Computed values

r²SCAN gives a Zn-on-As substitution (next to 2 Hf and 4 La) in tetragonal As5HfLa4 in I4, no. 79 (1 in 15) an electronic density of states near the Fermi level (within about 0.4 eV) of 0.322 states/eV per atom.